amorphous In-Ga-Zn-O (In:Ga:Zn = 3:1:1), In atom (bonded to 5 O; 3.30 Å from the defect) at interstitial H (charge -1; as H on metal; nearest metals Zn at 1.7 Å, In at 1.9 Å, Zn at 2.3 Å, In at 2.7 Å and In at 3.3 Å) | LAK on r²SCAN geometries (remark: such values missed their lab check, which had only other elements; a learned potential made the glass; usually not the lowest form at this charge; includes a lasting rearrangement of the glass) | nuclear quadrupole interaction constant C_Q(¹¹⁵In): -225 MHz
reduced-density amorphous InGaZnO4 (ρ = 5.53 g cm⁻³), In atom (neighbours O at 2.06, 2.08, 2.08 and 2.09 Å; nearest metal In at 3.16 Å; 2.26 Å from the defect) at an O vacancy (charge +2; the missing O was bonded to 1 In, 1 Ga and 1 Zn; nearest metals Ga at 2.0 Å, Zn at 2.1 Å, In at 2.3 Å, Ga at 2.6 Å and Ga at 3.3 Å) | DFT-r2SCAN (remark: such values missed their lab check, which had only other elements; a learned potential made the glass; includes a lasting rearrangement of the glass) | nuclear quadrupole interaction constant C_Q(¹¹⁵In): 305 MHz | asymmetry ηQ of the quadrupole coupling tensor: 0.30
amorphous In-Ga-Zn-O (In:Ga:Zn = 2:1:1), In atom (bonded to 6 O; 3.91 Å from the defect) at an O vacancy holding one H (charge -1; as H on metal; the missing O was bonded to 2 In and 1 Ga; nearest metals In at 1.9 Å, Ga at 2.1 Å, In at 2.3 Å, Zn at 2.7 Å and Zn at 3.2 Å) | HSE06 on r²SCAN geometries (remark: such values missed their lab check, which had only other elements; a learned potential made the glass; it may ionize in a larger cell; metals trap two of the electrons, and in HSE06 such forms are almost never as stable as charge +1) | nuclear quadrupole interaction constant C_Q(¹¹⁵In): -207 MHz
amorphous In-Ga oxide (In:Ga = 1:1), In atom (with a share of the trapped electrons; neighbours O at 2.06, 2.11 and 2.17 Å; nearest metal In at 2.70 Å; 5.11 Å from the defect) at interstitial H (charge -1; as a hydroxyl; nearest metals In at 2.6 Å, In at 2.7 Å, Ga at 2.8 Å, In at 2.8 Å and In at 3.0 Å) | LAK on r²SCAN geometries (remark: such values missed their lab check, which had only other elements; a learned potential made the glass; the structure isn't a minimum in HSE06; metals trap two of the electrons, and in HSE06 such forms are almost never as stable as charge +1; includes a lasting rearrangement of the glass) | nuclear quadrupole interaction constant C_Q(¹¹⁵In): -347 MHz | asymmetry ηQ of the quadrupole coupling tensor: 0.79
amorphous In-Ga-Zn-O (In:Ga:Zn = 10:1:1), In atom (bonded to 6 O; 3.64 Å from the defect) at interstitial H (charge -1; as H on metal; nearest metals In at 1.9 Å, In at 2.2 Å, In at 2.6 Å, In at 3.2 Å and In at 3.3 Å) | DFT-r2SCAN (remark: such values missed their lab check, which had only other elements; a learned potential made the glass; usually not the lowest form at this charge) | nuclear quadrupole interaction constant C_Q(¹¹⁵In): 277 MHz | asymmetry ηQ of the quadrupole coupling tensor: 0.70
amorphous In-Ga-Zn oxide (In:Ga:Zn = 3:1:2), In atom (bonded to 6 O; 2.66 Å from the defect) at interstitial H (charge +1; as a hydroxyl; nearest metals Zn at 2.3 Å, Zn at 2.3 Å, Zn at 2.5 Å, In at 2.6 Å and In at 2.7 Å) | HSE06 on r²SCAN geometries (remark: such values missed their lab check, which had only other elements; a learned potential made the glass) | nuclear quadrupole interaction constant C_Q(¹¹⁵In): -123 MHz
amorphous In-Zn oxide (In:Zn = 5:1), In atom (bonded to 6 O at 2.10 to 2.30 Å), defect-free, quenched sample 1 | DFT-r2SCAN (remark: such values missed their lab check, which had only other elements; a learned potential made the glass) | nuclear quadrupole interaction constant C_Q(¹¹⁵In): -174 MHz | asymmetry ηQ of the quadrupole coupling tensor: 0.82
amorphous In-Ga-Zn oxide (In:Ga:Zn = 2:1:2), In atom (bonded to 5 O at 2.07 to 2.32 Å), defect-free, quenched sample 1 | DFT-r2SCAN (remark: such values missed their lab check, which had only other elements; a learned potential made the glass) | nuclear quadrupole interaction constant C_Q(¹¹⁵In): 249 MHz | asymmetry ηQ of the quadrupole coupling tensor: 0.65
In2O3 with an amorphous structure, In atom (bonded to 5 O; 3.71 Å from the defect) at an O vacancy (charge +2; the missing O was bonded to 3 In; nearest metals In at 2.5 Å, In at 2.7 Å, In at 2.8 Å, In at 2.9 Å and In at 3.6 Å) | DFT-r2SCAN (remark: such values missed their lab check, which had only other elements; a learned potential made the glass) | nuclear quadrupole interaction constant C_Q(¹¹⁵In): 226 MHz | asymmetry ηQ of the quadrupole coupling tensor: 0.35
non-crystalline In-Ga oxide of metal composition In:Ga = 3:1, In atom (bonded to 5 O; to 6 O without the defect; 2.77 Å from the defect) at interstitial H (charge +1; as a hydroxyl; nearest metals In at 2.7 Å, In at 2.8 Å, In at 2.8 Å, In at 3.0 Å and In at 3.0 Å) | HSE06 on r²SCAN geometries (remark: such values missed their lab check, which had only other elements; a learned potential made the glass; includes a lasting rearrangement of the glass) | nuclear quadrupole interaction constant C_Q(¹¹⁵In): 153 MHz
amorphous In-Ga-Zn-O (In:Ga:Zn = 3:2:1), In atom (bonded to 6 O; to 5 O without the defect; 3.95 Å from the defect) at interstitial H (charge -1; as a hydroxyl; nearest metals Zn at 2.6 Å, Ga at 2.6 Å, In at 2.8 Å, Ga at 2.9 Å and Zn at 3.3 Å) | LAK on r²SCAN geometries (remark: such values missed their lab check, which had only other elements; a learned potential made the glass; metals trap two of the electrons, and in HSE06 such forms are almost never as stable as charge +1; includes a lasting rearrangement of the glass) | nuclear quadrupole interaction constant C_Q(¹¹⁵In): 222 MHz
amorphous In-Ga-Zn-O (In:Ga:Zn = 2:1:3), In atom (bonded to 6 O; 3.44 Å from the defect) at interstitial H (charge -1; as a hydroxyl; nearest metals Zn at 2.4 Å, Zn at 2.6 Å, In at 2.7 Å, In at 2.7 Å and Zn at 2.8 Å) | HSE06 on r²SCAN geometries (remark: such values missed their lab check, which had only other elements; a learned potential made the glass; it may ionize in a larger cell; metals trap two of the electrons, and in HSE06 such forms are almost never as stable as charge +1; includes a lasting rearrangement of the glass) | nuclear quadrupole interaction constant C_Q(¹¹⁵In): 144 MHz